PET-OMat-S (machine-learned potential) predicts that Ta4CoSi (space group I422, no. 97) ([110] axis strained uniaxially by +1.6%) has a strain energy of 2.989 meV atom⁻¹ and a uniaxial stress σ (positive in tension) of 3.755 GPa. PBEsol predicts that CuNi2Al3 (space group P4/mmm, no. 123) has an average volume per atom of 12.1 Å³ per atom. PBEsol predicts that Ti3MoCN3 (space group Pmm2, no. 25) has a Debye temperature derived from elastic moduli of 844.0 K. r²SCAN+D3(BJ) predicts that RbLiHgTe (space group F-43m, no. 216) has a harmonic mean of the directional hole effective masses of 0.576 m_0. B1WC gives RbI2 (space group I4/mmm, no. 139) a calculated lowest direct band-gap energy E_dir of 2.661 eV. SCAN gives Na2Rh (space group Fm-3m, no. 225) (2 GPa) a density of electronic states g(E) within roughly 0.2 eV on either side of the Fermi level of 1.358 states/eV per atom, a Fermi velocity averaged over the Fermi surface of 1.148 10⁵ m/s, a spin polarisation near the Fermi level of -92.36 % and a largest on-site spin moment of 0.840 Bohr magnetons. BEEF-vdW gives BaCaAg2As2 (space group P-3m1, no. 164) ((11-20) biaxial strain, ε = -1%) a strain energy of 1.421 meV atom⁻¹ and a mean in-plane stress (negative in compression) of -0.874 GPa. LDA gives Pb4MgS3Se2 (space group I4mm, no. 107) a heat of formation of -0.69 eV/atom. WC gives CuIn (space group P63/mmc, no. 194) a heat of formation of 0.10 eV/atom. HISS+SOC predicts that Hf2InAl (space group I-4m2, no. 119) has a calculated E_gap of 0.00 eV. MS-PBEl predicts that Cu5AgSi (space group P4/mmm) has a heat of formation of 0.09 eV/atom. HISS predicts that SiGeO4 (space group Cm, no. 8) has a calculated E_gap of 7.80 eV. r²SCAN+rVV10 predicts that ScAuCo4 (space group F-43m, no. 216) has a heat of formation of -0.21 eV/atom. HSE06 predicts that Sc2InN3 (space group P-3m1, no. 164) (4 GPa) has a calculated lowest direct band-gap energy E_dir of 3.308 eV. HSE06+D3 predicts that ClF (space group P21/c, no. 14) (3 GPa) has a unit cell dimension a of 6.054 Å, a lattice constant b of 3.788 Å, a lattice parameter c of 6.108 Å, a mass density of 2.663 g/cm^3, an average nearest-neighbor distance of 1.626 Å and a d_min(Cl–first shell) of 1.626 Å. PET-OMat-S (machine-learned potential) gives Li2AgAs (space group P63/mmc) (remark: without LO-TO splitting) a maximum zone-center phonon frequency (no LO-TO splitting) of 420 1/cm.